Ag2Li2TiS4 (Cm) | MS-B86bl (remark: doubtful: it includes the strain energy of another functional's geometry) | energy relative to the I-42m ordering -26.44 meV atom⁻¹
Gd2Ni8AlGe (Immm) | DFT (PBEsol) | net spin moment 1.18 μB/atom